| compound | space group | method | result |
|---|---|---|---|
| orthorhombic Eu$_{3}$Mg | Immm | PBEsol with Hubbard-I f levels | calculated gap in the Hubbard-I limit, where it is zero or a 4f level sets it 0.0 eV |
| tetragonal Li$_{5}$GaSe$_{4}$ | I$\bar{4}$2m | HSEsol | volume 20.5 Å³ per atom |
| tetragonal FrBaBiO$_{4}$ | I4mm | DFT (r2SCAN) | calculated band gap 1.35 eV |
| tetragonal CaCo$_{4}$B$_{4}$ | P4$_{2}$/n | DFT (r2SCAN) | largest atomic moment 0.24 μB; magnetisation 0.11 T; size of the spin polarisation at Fermi level 40 %; lead of parallel spins over the best other order 0.7 meV per magnetic atom |